Computed values

## tetragonal GaInIr<sub>2</sub>(110) surface in P4/mmm, no. 123, 6.3 Å film
PBEsol results
surface energy per unit area: 1.74 J m-2

## tetragonal CN<sub>4</sub>Sc<sub>5</sub> in I4/m, no. 87, neutral vacancy on the Sc sublattice (next to 2 C and 4 N), 30-atom cell, from the pure elements
TM results
remark: doubtful: it includes the strain energy of another functional's geometry
ΔE<sub>f</sub>: 8.85 eV

## orthorhombic Au<sub>3</sub>CuIn(100) surface in Pmmn, no. 59, 8.3 Å film
PBEsol results
theoretical energy band gap: 0.00 eV

## tetragonal AsBaCu(110) surface in I4<sub>1</sub>md, no. 109, 7.8 Å film
HISS results
VBM depth below vacuum: 3.87 eV